DFT results

ZnGa$_{2}$SiN$_{4}$ (space group Pmn2$_{1}$)
functional: r2SCAN
crystallographic density D$_{x}$: 5.55 g/cm^3
ΔE vs. competing phases: 1 meV per atom
cohesive energy (E$_{coh}$): 4.68 eV/atom